Calculations on alpha-WB(1 1 0) (6.6 Å slab) with DFT (r2SCAN) yield a work function of 4.59 eV.

Calculations on a two-dimensional structure of Fe₂P₂S₃Se₃ (No. 8) (1-layer-thick film) with rVV10 yield a mean distance to the nearest neighbour of 2.205 Å, a height between the outermost atoms of 3.409 Å, a lattice constant a of 6.139 Å and a lattice constant b of 10.61 Å.